We ran PET-OMat-S (machine-learned potential) on Cu₃In₃Pd₂ (space group P6̄2m) (on the lattice of Pd2Au3In3) (remark: without LO-TO splitting) and found that its top optical phonon is 146 cm-1.

We ran GGA-PBEsol on AlAs₃In₃P (space group Pmm2) (at 1 GPa) (remark: without LO-TO splitting) and found that its top optical phonon is 387 cm-1.

We ran HSE06 hybrid DFT on Pd₂Sn₃ (space group P3̄m1) (remark: without LO-TO splitting) and found that its top optical phonon is 146 cm-1.

When LaNa₂S₃ScSe (space group Pm) (+2% biaxial strain in the (010) plane, other dimensions held) is calculated with GGA-PBEsol (remark: without LO-TO splitting), the top optical phonon is 265 cm-1.

When BeCd₄Te₅ (space group R3m) (+2% uniaxial strain along [0001], other dimensions held) is calculated with r2SCAN meta-GGA (remark: without LO-TO splitting), the top optical phonon is 447 cm-1.

We ran r2SCAN meta-GGA on Al₃InN₅Sc (space group R3m) (remark: without LO-TO splitting) and found that its top optical phonon is 830 cm-1.

We ran r2SCAN meta-GGA on CuMn2InS4 (space group I-42m) (remark: without LO-TO splitting) and found that its top optical phonon is 322 cm-1.

When PbSi3C3Sn (space group Pm) is calculated with GGA-PBEsol (remark: without LO-TO splitting), the top optical phonon is 840 cm-1.